First-principles data

Calculations on molybdenum dinitride in P6₃/mmc, hexagonal with r²SCAN yield an rms vibrational amplitude of molybdenum along a single axis at T = 298 K of 0.038 Å and an rms vibrational amplitude of nitrogen along a single axis at T = 298 K of 0.053 Å.